{"compound": "Al4MoTi", "space_group": "Amm2", "method": "r²SCAN", "V/N [Å³/atom]": 15.3}